First-principles data

Calculations on trimethylgallium adsorbed on a full inhibitor layer of (dimethylamino)trimethylsilane (bound by SiMe3(NMe2) + H* → SiC3H9* + C2H7N; 2.5 per nm²), less one molecule per cell, on a-HfO2 (6.7 OH/nm²) (in-plane cell area 1.19 nm²) with transition-state theory on r2SCAN+rVV10 (remark: not checked against measurements; one patch of a glass that a learned potential made; with estimated vibrations) yield an Arrhenius activation energy for molecular desorption (250 °C) of 1.08 eV, a base-10 logarithm of the Arrhenius A factor for non-dissociative desorption in s⁻¹ at 250 °C of 19.6, a common logarithm of k_des in s⁻¹ for the molecularly adsorbed species leaving intact at 150 °C of 6.8, a common logarithm of k_des in s⁻¹ for the molecularly adsorbed species leaving intact at 250 °C of 9.2 and a common logarithm of k_des in s⁻¹ for the molecularly adsorbed species leaving intact at 350 °C of 10.9. Calculations on Si(NCO)4 adsorbed on a full inhibitor layer of (dimethylamino)trimethylsilane (bound by SiMe3(NMe2) + H* → SiC3H9* + C2H7N; 0.7 per nm²) on methylated amorphous SiO2 with 2.8 Si-CH3/nm² and 1.4 OH/nm² (model of SiOCH) (in-plane cell area 1.45 nm²) with transition-state theory on HSE06-D3(BJ)//r2SCAN+rVV10 (remark: not checked against measurements; one patch of a glass that a learned potential made; the slab may have a lower form; with estimated vibrations) yield an Arrhenius activation energy for molecular desorption (250 °C) of 0.74 eV, a common logarithm of k_des in s⁻¹ for the molecularly adsorbed species leaving intact at 150 °C of 9.0, a common logarithm of k_des in s⁻¹ for the molecularly adsorbed species leaving intact at 250 °C of 10.7 and a common logarithm of k_des in s⁻¹ for the molecularly adsorbed species leaving intact at 350 °C of 11.8.